amorphous In-Ga-Zn oxide (In:Ga:Zn = 1:4:1), O atom (bonded to 2 Ga and 1 Zn; 3.01 Å from the defect) at interstitial H (charge -1; as a hydroxyl; nearest metals Ga at 2.4 Å, Zn at 2.5 Å, Ga at 2.8 Å, In at 2.8 Å and Zn at 3.0 Å)
functional: r2SCAN meta-GGA
remark: such values missed their lab check; a learned potential made the glass; metals trap two of the electrons, and in HSE06 such forms are almost never as stable as charge +1
quadrupole coupling C_Q of ¹⁷O: 4.69 MHz
field-gradient asymmetry η: 0.71